Calculated properties

We ran DFT-PBEsol on a sheet of NbSSe (+0.5% biaxial strain in its plane) and found that its density of states within about 0.2 eV of the Fermi level is 0.899 states/eV per atom, its energy relative to the unstrained cell is 0.465 meV/atom and its mean in-plane stress, positive in tension is 0.691 N/m.
We ran DFT-PBE on NbTi2TaC4 [Pmmm] (at 16 GPa) and found that its density of states within about 0.2 eV of the Fermi level is 0.386 states/eV per atom.
We ran DFT-PBE on HfTaTiO6 [Imm2] and found that its density of states within about 0.2 eV of the Fermi level is 0.552 states/eV per atom, its spin polarisation near the Fermi level is 95.47 % and its largest spin moment on one atom is 0.675 μB.
When Ti4Mo2AlSn [R-3m] is calculated with DFT-PBE, the density of states within about 0.2 eV of the Fermi level is 0.539 states/eV per atom.